Ge₃Ir₂S₃ in R-3, (02-21) surface; r²SCAN+rVV10; surface energy 1.21 J/m2